Simulation summary

[r2SCAN+rVV10 with HSE06 band edges] Cd4TeSeS2 [I-42m, no. 121], cadmium-site vacancy, growth conditions giving the lowest defect formation energy: formation energy with Fermi level in mid gap = 2.01 eV
[r2SCAN+rVV10] ZnInAlTe3Se (001) surface [P1, no. 1], top layer half a layer of In, then 2 Te and, on the other side, top layer half a layer of In, then Te: mean surface energy = 0.62 J/m², empty surface states below conduction bottom = 0.53 eV, mean tensile surface stress averaged over directions = 1.2 N/m
[r2SCAN+rVV10] Zn4(P2S6)3 (111) surface [C2/m, no. 12], top layer half a layer of S, then S (out of ZnS), Zn (out of ZnS), PS, half a layer of S and S, from the bulk band edges: ionization energy = 6.07 eV
[r2SCAN with HSE06 band edges] monoclinic hafnium oxide [P21/c, no. 14], magnesium-on-hafnium substitution (remark: further charges may be stable): unpaired electrons (charge 0) = 0.00, unpaired electrons (charge -1) = 1, unpaired electrons (charge -2) = 0.00
[r2SCAN+rVV10 with HSE06 band edges] cubic potassium antimonide [Fm-3m, no. 225], interstitial hydrogen atom: unpaired electrons (charge +1) = 0.00, unpaired electrons (charge 0) = 1, unpaired electrons (charge -1) = 0.00
[hybrid DFT (HSE06)] Ca0.5Sr0.5SiO3 [P-1], random alloy: calculated band gap = 6.33 eV
[DFT (r2SCAN)] La16Ni8O33 (001) surface [I-4, no. 82], top layer O, then 4 O and, on the other side, top layer 4 O, then 4 La: mean surface energy = 1.18 J/m², mean tensile surface stress averaged over directions = 2.4 N/m
[DFT (r2SCAN)] monoclinic Cr3Se4 (001) surface, top layer half a layer of Cr, then Se: work function = 4.62 eV